Crystal & Space group & System & Functional & Result & measured \\
\hline
Ti2InN & P-3m1 & - & r2SCAN & density 6.47 g/cm³; energy above competing phases 39 meV/atom; cohesive energy 5.31 eV/atom; states at Fermi level 0.55 per eV per atom & Ti2InN (hexagonal, P63/mmc): density 6.54 g/cm³ (X-ray density) \\
AlHfO3F & Pc, No. 7 & - & r2SCAN & volume 10.8 Å³ per atom & - \\
MgTi2N3 & P-3m1, No. 164 & - & r2SCAN & mean surface energy of the equilibrium shape 1.33 J/m²; share of the equilibrium shape on its main form of face 100 %; flatness of the equilibrium shape 1; elongation of the equilibrium shape 1.01; sphericity of the equilibrium shape 0.81; formation energy of a 5 nm particle -1.582 eV per atom & - \\
Ba3Hf2O7 & I4/mmm, No. 139 & - & HSE06 & calculated least direct gap 5.30 eV & - \\
In3TiSe3S2 & P-3 & - & HSE06 & calculated least direct gap 0.53 eV & - \\
CaCu3Al4O12 & Im-3 & - & r2SCAN & shear modulus 126 GPa; Young's modulus 318 GPa & - \\
Cs2TlUCl6 & P2_1/c, No. 14 & - & HSE06 & calculated least direct gap 2.78 eV; calculated band gap with spin-orbit coupling 2.20 eV & - \\
Ta3V2BeSi3 & Pnma, No. 62 & - & r2SCAN & volume 13.9 Å³ per atom & - \\
BaCu4Ag & Cmmm, No. 65 & - & r2SCAN & shear modulus 23 GPa; Young's modulus 62 GPa & - \\
AgTaTeO6 & P2/c, No. 13 & - & r2SCAN & formation energy -1.65 eV per atom & - \\
Ni3GaN & Pm-3m & (100) surface, no spin & r2SCAN & surface energy 1.31 J/m² & - \\
MnGa3Nb11WO36 & P1, No. 1 & - & r²SCANh & calculated band gap 2.54 eV & - \\